Calculated properties

Crystal; Space group; Case; Theory; Remark; Result
B2 MgY; Pm-3m, no. 221; -; r2SCAN + Boltzmann transport with electron-phonon scattering; this method missed its lab check; "phonon-limited electrical resistivity at 295 K 30.9 μΩ cm; λ_mfp at 295 K, from ρλ/ρ_e-ph 3.87 nm"
wurtzite AlN; -; N-on-Al antisite, net spin 2 μB at charge -2 and 1 μB at charge -3, in a metastable form at charge -3; HSE06 hybrid DFT; such barriers missed their lab check, and real ones can be far lower; "classical barrier for electron capture at charge state -2 (configuration-coordinate diagram) 0.00 eV; Marcus barrier for electron capture in charge state -2 0.00 eV; Marcus barrier for hole capture in charge state -3 1.28 eV"
tellurium adatom on a free-standing trigonal-prismatic (2H) MoS2 monolayer; -; -; HSE06 hybrid DFT; not checked against measurements; ΔE_f (q = 0, solid Te reference) 1.50 eV
reaction Ir(EtCp)(cod)* + O* → Ir(cod)* + cyclo[C(CH2CH3)(O)CHCHCHCH]* on Ir(111) precovered with 5.0 O per nm²; -; 1.61 nm² cell, cod: 1,5-cyclooctadiene; rev-vdW-DF2; "this method missed its lab check on clean surfaces' barriers; only an estimate, as no saddle converged; the clean surface's cell may differ in width; DFT didn't follow the whole path; the clean surface's value is doubtful"; change in apparent activation energy relative to the clean surface, both measured from the gas phase 1.59 eV
monoclinic HfO2; -; Ir interstitial, net spin 1 μB at charge 0 and 0 μB at charge -1, in a metastable form at charge -1; DD-r2SCAN; "one charge is never the lowest (negative U); the host also self-traps holes; such values missed their lab check"; luminescence band width at 0 K for capture of a hole by the defect with charge -1 0.51 eV
low-density a-InGaZnO4 (ρ = 4.75 g/cm³); -; "O atom (neighbours Ga at 1.92 Å (which has 5 O), In at 2.08 Å (4 O), In at 2.10 Å (4 O); 2.61 Å from the defect) at interstitial H (charge -1; as H on metal; nearest metals Zn at 1.6 Å, In at 2.1 Å, Zn at 2.1 Å, Ga at 3.0 Å and In at 3.2 Å)"; HSE06 on r2SCAN geometries; "such values missed their lab check; a learned potential made the glass; usually not the lowest form at this charge"; "¹⁷O NMR quadrupolar coupling parameter C_Q 5.31 MHz; quadrupole asymmetry parameter η 0.14"
otherwise H-covered 4H-SiC(000-1) with bilayer steps; -; reaction PH3(g) → PH2* + H* (dissociative adsorption) at two neighbouring atoms of a step's edge (bare Si and bare Si), 2.62 nm² cell; rev-vdW-DF2//r2SCAN+rVV10; "r2SCAN+rVV10 missed its lab check on barriers; a barrierless path may exist; a spin crossing wasn't calculated; a structure isn't fully relaxed; its electronic state is in doubt"; TS energy vs. separated reactants -0.54 eV
conversion of adsorbed Ti(NH)I3 to adsorbed Ti(HI)NI2 on the N/Ti-terminated TiN(100) surface; -; -; harmonic transition-state theory on optB88-vdW//rev-vdW-DF2; the same calculation in rev-vdW-DF2 missed its lab check on barriers; "log10 of the forward rate coefficient in s⁻¹ at 200 °C -12.2; log10 of the forward rate coefficient in s⁻¹ at 300 °C -7.7; log10 of the forward rate coefficient in s⁻¹ at 400 °C -4.5"
CH/Rh(111); -; -; rev-vdW-DF2; this method missed its lab check; ΔE_form (ref. CH4(g) and H2(g)) 0.59 eV
Mo; Im-3m; step along [0-11] (that of faces tilted towards (100)) on the (211) surface, unreconstructed, one layer high, from the vicinal (411) surface with terraces 4.5 Å wide, for the Mo atom with 12 neighbours within 3.25 Å; GGA-PBEsol; -; "outward relaxation perpendicular to the vicinal surface relative to the bulk-terminated position 0.02 angstrom; average relative bond-length change Δd/d_bulk -0.9 %; centre of gravity of the occupied d states referenced to the Fermi energy -2.59 eV"
α-N4Si3; -; substitutional Br on the N site, on the 6c site with 3 Si neighbours at a mean 1.73 Å; HSE06 hybrid DFT; "a charge may not be stable; the carriers may be the host's own; the host's gap may be too narrow"; "ε(2-/3-) − E_v 5.80 eV; E_c − ε(2-/3-) 0.34 eV; ε(3-/4-) − E_v 6.00 eV; E_c − ε(3-/4-) 0.13 eV"
zinc-blende InP; -; substitutional Nb on the In site, neutral, 2 unpaired electrons, 1e20 defects/cm³; PBEsol (partly with r2SCAN force constants) + T-matrix and Boltzmann transport; "the same calculation in r2SCAN missed its lab check; leaves out scattering by the defect's spin or reorientation; from a small supercell, whose images affect the defect strongly"; "average rate of phonon scattering by defects at 0.5 THz 0.027 ns⁻¹; average rate of phonon scattering by defects at 1 THz 0.83 ns⁻¹; average rate of phonon scattering by defects at 1.5 THz 13 ns⁻¹; average rate of phonon scattering by defects at 2 THz 39 ns⁻¹; average rate of phonon scattering by defects at 3 THz 3.3 ns⁻¹"
cleavage of adsorbed SiBrI2 into adsorbed SiI2 and one Br adatom on the Si-terminated (021) face of TiSi2 in the C49 structure (lattice constants ordered a < c < b); -; -; RPBE//rev-vdW-DF2; "the surface itself rearranges; an adsorbate has partly split; the barrier may be far too high, as the path may not begin at the reactant's lowest pose; an earlier saddle may be higher"; E_a from the adsorbed reactant 0.23 eV
amorphous In-Zn-O with In:Zn = 1:3; -; "Zn atom (bonded to 3 O; to 4 O without the defect; 2.89 Å from the defect) at an O vacancy holding one H (charge -1; as H on metal; the missing O was bonded to 1 In and 3 Zn; nearest metals Zn at 1.5 Å, Zn at 1.7 Å, Zn at 1.8 Å, Zn at 2.6 Å and Zn at 2.9 Å)"; r2SCAN meta-GGA; "not checked against measurements; a learned potential made the glass; metals trap two of the electrons, and in HSE06 such forms are almost never as stable as charge +1; without the cell's charged background, about 0.2 eV higher per unit of positive charge; with the core hole its sign may differ"; "ΔE_B(Zn 1s, initial state) with respect to the pristine-film Zn average 0.60 eV; defect-induced initial-state shift in the Zn 1s binding energy of the same atom 0.35 eV"
hydroxylated rutile SnO2(110), with 4.7 terminal OH and 4.7 bridging OH per nm², after replacing 2.3 OH per nm² by F; -; reaction OH(surface) + 1/2 F2(g) → F(surface) + 1/2 O2(g) + 1/2 H2(g), 1.29 nm² cell; r2SCAN+rVV10; "not checked against measurements; sensitive to the slab's thickness"; mean ΔE_rxn from zero up to this coverage -0.56 eV
wurtzite OZn; -; substitutional As on the O site, charge -1, no free-carrier scattering, 1e20 defects/cm³, averaged over directions; HSE06 (partly with r2SCAN force constants) + T-matrix and Boltzmann transport; "the same calculation in r2SCAN missed its lab check on dopants that give free carriers; the defect's scattering is probably a little low"; "lattice thermal conductivity at room temperature with a boundary scattering length of 20 nm 8.73 W/m-K; lattice thermal conductivity at room temperature with a boundary scattering length of 100 nm 14.9 W/m-K; lattice thermal conductivity at room temperature with a boundary scattering length of 1000 nm 21.9 W/m-K"
polar orthorhombic (Pca21) Hf0.5Zr0.5O2 with Mg on 3.12% of the cation sites and compensating vacancies on 1.56% of the O sites; -; (111) film at -1% biaxial strain, one quasi-random Zr16Hf15MgO63 cell; DFT-LDA; not checked against measurements; "cell length a 5.166 angstrom; b-axis lattice constant 4.987 angstrom; c-axis lattice parameter 5.008 angstrom"
W (110), bare; -; "reaction AlEt3 → C6H14Al* + H* (by C-H scission; AlEt3 = triethylaluminium) at a full inhibitor layer of (dimethylamino)trimethylsilane (bound by SiMe3(NMe2) → SiC5H14N* + ½ H2; 2.0 per nm²), 1.48 nm² cell, gas at 10 Pa"; transition-state theory on optB88-vdW//r2SCAN+rVV10; "not checked against measurements; from a constrained structure, not a true saddle; the top may be a constrained point on the way into the layer; with estimated vibrations"; "activation energy for reaction out of the adsorbed state from the Arrhenius equation at 250 °C 0.74 eV; log10[k(250 °C)/s⁻¹] for the adsorbed precursor state reacting 4.9; log10(k_rev/s⁻¹) at 250 °C 4.5; log10 of the fraction of impinging molecules that react at 250 °C -6.3"
the gas-phase ligand exchange MoO2Cl2 + SiH2I2 → MoO2ClI + SiH2ClI; -; -; CCSD(T)//ωB97X-D3(BJ); "not checked against measurements; its basis overbinds saddles with such heavy atoms, so the barrier is probably too low"; enthalpic barrier at 298 K from infinitely separated reactants along the singlet reaction path 83.9 kJ mol⁻¹
gaseous isoprene; -; name: 2-methyl-1,3-butadiene; binary-encounter-Bethe (BEB) theory on Hartree-Fock orbitals with an ωB97M-V threshold; not checked against measurements; "electron-impact TICS at 10 eV 0.247 Å²; electron-impact TICS at 12 eV 0.695 Å²; electron-impact TICS at 15 eV 1.70 Å²; electron-impact TICS at 20 eV 4.19 Å²; electron-impact TICS at 30 eV 8.07 Å²; electron-impact TICS at 50 eV 11.4 Å²"
the reaction Zn(C2H5)2* → Zn(C2H5)* + C2H5* on Cu(111); -; -; r2SCAN+rVV10//rev-vdW-DF2; "the same calculation in rev-vdW-DF2 missed its lab check; it probably has a faster way to split; no saddle, as the path falls straight to the products; a reactant or product has no intact minimum"; energy of the highest point on the proposed path relative to the gas-phase reactant -1.25 eV
perovskite SrHfO3 with 2 N for O and 1 O vacancy in 8 formula units; -; lowest arrangement found, stress-free, space group P1, pseudocubic axes a ≤ b ≤ c; PBEsol on r2SCAN+rVV10 geometries; not checked against measurements; "mean O Born charge Z* parallel to a -2.84 e; average O Born charge Z* parallel to b -2.58 e; ⟨Z*_cc⟩ of O -2.79 e; mean N Born charge Z* parallel to a -1.95 e; average N Born charge Z* parallel to b -3.44 e; ⟨Z*_cc⟩ of N -3.37 e"
amorphous In-Zn-O with In:Zn = 1:1; -; O atom (bonded to 1 In and 3 Zn at 1.98 to 2.15 Å), defect-free, quenched sample 2; LAK on r2SCAN geometries; "such values missed their lab check; a learned potential made the glass"; ¹⁷O NMR quadrupolar coupling parameter C_Q 1.85 MHz
the product complex of the gas-phase reaction Hf(CH3O)(MeCp)2(CH3) + C6H5OH → Hf(OC6H5)(MeCp)2(CH3) + CH3OH; -; "singlet; second reactant: a molecular model of a phenolic hydroxyl; surface modeled: an oxidised carbon mask, or a resist"; ωB97X-D3(BJ); -; "interatomic distance R(Hf-O) for the bond cleaved during the reaction 4.19 angstrom; Mayer bond index of the Hf-O bond that the reaction cleaves 0.02; interatomic distance R(H-O) for the bond cleaved during the reaction 1.88 angstrom; Mayer bond index of the H-O bond that the reaction cleaves 0.04; d(Hf–O) for the bond formed by the reaction 2.03 angstrom; Hf-O MBO (bond formed on reaction) 0.77"
HfCl4 adsorbed on Si(100)-(2×1), with one Cl on each dimer atom; -; coverage 0.85 per nm², intact; RPBE-D3//r2SCAN+rVV10; not checked against measurements; electronic adsorption energy ΔE_ads, exothermic negative -0.29 eV
thermal ALD of TaN on N-terminated ε-TaN(10-11) from TaF5, then (CH3)3CNH2; -; doses: 10 Pa for 2 s then 100 Pa for 10 s, with 5 s purges; a mean-field microkinetic model on RPBE//rev-vdW-DF2 (worse than guessing on published processes); "this model missed its lab check; the model lacks some of a nitride's states, so a lack of growth may be false; no growth of TaN, with solid C favoured; that may be false, as this functional puts deposition too far uphill; not yet steady"; "net number of N atoms deposited per unit area per cycle at 400 °C -0.014 atoms/nm²; net number of Ta atoms deposited per unit area per cycle at 400 °C -0.014 atoms/nm²"
polar orthorhombic HfO2 (space group 29) with cation-site Be at 3.12% and compensating O vacancies on 1.56% of the O sublattice; -; (111) film at +2% biaxial strain, one quasi-random Hf31BeO63 cell, single domain, axis 1 the long one and 3 along the polarization as counted from fluorite; DFT-LDA; not checked against measurements; effective thin-film piezoelectric coefficient d33,f (substrate-clamped, along the surface normal) 0.29 pm/V
GaN; P63mc; wurtzite structure, in compression along [0001], other stresses relaxed; r2SCAN meta-GGA; -; elastic modulus E in the small-strain limit 360 GPa
threefold-coordinated Si atom with one dangling bond and three N neighbours, near the interface between Si3N4 and the polar faces of GaN; -; 1.0 Å into the amorphous Si3N4 from interface 2, the N face, (000-1), of GaN against Si3N4, total charge 0, reaction: Si• + H2 → Si-H + H; RPBE; "one path at one site in one model; the products have a lower arrangement; not checked against measurements"; E_FS − E(DB⁰) − E(H2, gas) 1.05 eV
the aqueous equilibrium [Ni(C4H4O6)(H2O)5] ⇌ [Ni(C4H3O6)(H2O)3]⁻ + 2 H2O + H⁺; -; ligand, in any protonation state: L-tartrate; PBE0-D3(BJ)/SMD//B3LYP-D4 with no outer waters and a literature proton hydration energy; "the same calculation in ωB97M-V/SMD missed its lab check; the method's mean absolute error on like measurements is 4.1 log units"; ionisation constant pKa at 25 °C 12.1
entrance-channel complex of the gas-phase AlCl3 + SiH3 → AlCl2 + SiH3Cl abstraction; -; doublet; PBE0-D3(BJ)//ωB97X-D3(BJ); not checked against measurements; enthalpy minus the summed enthalpies of the isolated reactants, all at 298 K -51.9 kJ mol⁻¹
α-quartz SiO2; P3221; C on Si's site next to interstitial Cu, charge +2, spin 1/2, about C1 symmetry, nucleus: O with 1 Si at 1.61 Å and 1 Cu at 1.80 Å, 1.8 Å from the atom with the most spin; r2SCAN on HSE06 geometries; the sign means little, as η is near 1; nuclear quadrupole coupling constant of ¹⁷O -4.88 MHz